First-principles data

| Formula | Space group | Case | Theory | Remark | Result |
|---|---|---|---|---|---|
| gas-phase dissociative electron attachment e⁻ + AlMe(nBu) → AlMe + nBu⁻ | - | - | r2SCAN-D4//ωB97X-D3(BJ) | not checked against measurements | 0 K thermochemical threshold energy 1.98 eV |
| surface reaction BN(C(CH$_3$)(NCH$_3$))(CH$_3$)(ads) → Me-amd(ads) + B(ads) on Ni(111) | - | Me-amd: N,N'-dimethylacetamidinate | rev-vdW-DF2 | not checked against measurements | reaction energy relative to isolated adsorbed species, without coadsorbate interactions 1.29 eV |
| gas-phase abstraction Ru(Me-amd)2(CO)2 + H → Ru(CH3NC(CH2)NCH3)(Me-amd)(CO)2 + H2 | - | Me-amd: N,N'-dimethylacetamidinate | PBE0-D3(BJ)//ωB97X-D3(BJ) | the same calculation in ωB97M-V missed its lab check on transition metals' reaction enthalpies | 298 K reaction enthalpy -31.8 kJ mol⁻¹ |
| gas-phase electron-impact dissociative ionization e + MnBr(CO)$_2$ → MnBr(CO)⁺ + CO + 2e | - | - | CCSD(T)//ωB97X-D3(BJ) | not checked against measurements | 0 K thermochemical threshold energy 7.58 eV |
| ligand-exchange pathway from SnCl$_4$ + Si$_2$H$_6$ to SnHCl$_3$ + SiH$_3$SiH$_2$Cl in the gas phase | - | - | transition-state theory with Eckart tunneling on CCSD(T)//ωB97X-D3(BJ) | not checked against measurements; its basis overbinds saddles with such heavy atoms, so the barrier is probably too low | log₁₀[k$_∞$(100 °C)/(cm³ molec⁻¹ s⁻¹)] -32.6; log₁₀[k$_∞$(200 °C)/(cm³ molec⁻¹ s⁻¹)] -28.7; log₁₀[k$_∞$(300 °C)/(cm³ molec⁻¹ s⁻¹)] -26.1; log₁₀[k$_∞$(400 °C)/(cm³ molec⁻¹ s⁻¹)] -24.2 |
| reaction GaH$_3$(NH$_3$)(g) → GaH$_3$(g) + NH$_3$(g) | - | - | ωB97M-V//ωB97X-D3(BJ) | not checked against measurements | bond strength (BDE, 0 K) 0.80 eV |
| Σ5 (001) twist grain boundary in fluorite CoSi2 | - | - | RPBE | not checked against measurements; may include another fault beside the boundary; a lower structure may exist | σ$_{GB}$ (grain boundary energy) 1.072 J/m2 |
| amorphous oxide with a metal composition of In:Ga:Zn = 10:1:1 | - | In atom (bonded to 5 O and 1 H; to 5 O without the defect; 1.90 Å from the defect) at interstitial H (charge -1; as H on metal; nearest metals In at 1.8 Å, In at 1.9 Å, Ga at 3.1 Å, Ga at 3.3 Å and In at 3.3 Å) | r2SCAN meta-GGA | such values missed their lab check, which had only other elements; a learned potential made the glass; usually not the lowest form at this charge; includes a lasting rearrangement of the glass | ¹¹⁵In quadrupole coupling C_Q (eQV_zz/h) 144 MHz; asymmetry η$_Q$ of the quadrupole coupling tensor 0.40 |
| amorphous InGaZnO$_4$ generated with a cooling rate of 270 K/ps | - | In atom (neighbours O at 2.02, 2.10, 2.12, 2.14 and 2.43 Å; nearest metal Zn at 2.89 Å; 2.45 Å from the defect) at an O vacancy (charge +2; the missing O was bonded to 2 In and 1 Zn; nearest metals Zn at 2.0 Å, In at 2.5 Å, In at 2.6 Å, Zn at 2.8 Å and Zn at 3.0 Å) | r2SCAN meta-GGA | such values missed their lab check, which had only other elements; a learned potential made the glass; includes a lasting rearrangement of the glass | ¹¹⁵In quadrupole coupling C_Q (eQV_zz/h) -131 MHz; asymmetry η$_Q$ of the quadrupole coupling tensor 0.73 |
| amorphous In-Ga-Zn oxide (In:Ga:Zn = 1:1:4) | - | Zn atom (bonded to 4 O; 2.04 Å from the defect) at an O vacancy (charge +2; the missing O was bonded to 4 Zn; nearest metals Zn at 2.0 Å, Zn at 2.1 Å, Zn at 2.2 Å, Zn at 2.8 Å and Zn at 3.3 Å) | r2SCAN meta-GGA | not checked against measurements; a learned potential made the glass; without the cell's charged background, about 0.2 eV higher per unit of positive charge; with the core hole its sign may differ | initial-state Zn 1s core-level binding energy shift relative to the Zn average in the defect-free film -0.09 eV; initial-state contribution to the Zn 1s binding energy shift, referenced to the same atom with no defect present 0.12 eV |
| diamond cubic Si | - | Sb–vacancy pair (E center), S = 1/2 center, net charge -2, point symmetry ~D3d | r2SCAN on HSE06 geometries | probably depends on the cell's size; sensitive to the k-mesh | sum of Sb atomic spin populations 0.06 electrons; sum of Si atomic spin populations 0.94 electrons |
| MgO | Fm-3m | B on Mg's site next to interstitial H, in its lowest form at each charge | DD-r2SCAN | not checked against measurements | P$_{min}$ (q = +2, E$_F$ at VBM), lowest principal value of the elastic dipole tensor P$_{ij}$ (P > 0 for expansion) 1.6 eV; second-largest principal value of the elastic dipole tensor P$_{ij}$ at q = +2 with the Fermi level at the valence band edge (positive sign for expansion) 5.8 eV; P$_1$ in the +2 charge state for E$_F$ = E$_v$ (elastic dipole principal values ordered P$_1$ ≥ P$_2$ ≥ P$_3$, positive for dilatation of the crystal) 14.3 eV |
| threefold-coordinated Si atom with one dangling bond and three Si neighbours, near the interface between SiO$_2$ and Si(001) | - | 0.7 Å into the Si from interface 2, total charge 0, reaction: Si• + H2 → Si-H + H | LC-ωPBE | one path at one site in one model; the released atom ends up bonded, not free; an end point may not be fully relaxed; more than one step, with one saddle converged; the same calculation in HSE06 missed its lab check | E$_a$,fwd 1.11 eV |
| ferroelectric Pca2_1 Hf$_{0.5}$Zr$_{0.5}$O$_2$(111) film sandwiched between Ru(0001) electrodes under short-circuit conditions | - | 6 cation planes thick, ordered alloy, hcp Ru strained to fit the film, abrupt single-domain model, polarization counted from cubic fluorite, with 1/4 O removed for each outermost cation at its top interface, polarized toward the top interface | PBEsol on r2SCAN+rVV10 geometries | not checked against measurements; includes any change in the interface's reconstruction | energy of the oxygen-poor interface relative to the stoichiometric one (uncorrected, chemical potential set by O$_2$ at 0 K) 3.80 eV per O removed |
| amorphous oxide with a metal composition of In:Ga:Zn = 1:2:1 | - | In atom (bonded to 5 O; 2.87 Å from the defect) at an O vacancy holding one H (charge +1; as H on metal; the missing O was bonded to 1 In and 2 Ga; nearest metals Ga at 1.9 Å, In at 2.0 Å, Ga at 2.9 Å, In at 3.1 Å and Zn at 3.3 Å) | HSE06 on r2SCAN geometries | such values missed their lab check, which had only other elements; a learned potential made the glass; includes a lasting rearrangement of the glass | ¹¹⁵In quadrupole coupling C_Q (eQV_zz/h) 221 MHz |
| reaction HF + GeH$_2$(OH)(SiH$_3$) → GeH$_2$F(OH) + SiH$_4$ in aqueous solution | - | 1 M undissociated species in pure water, implicit solvent only | ωB97M-V/SMD//B3LYP-D4 | checked against only a few measurements; the continuum hydrates HF too weakly | ΔG$_{rxn}$ at 25 °C -67.6 kJ mol⁻¹; electronic energy of reaction -61.8 kJ mol⁻¹ |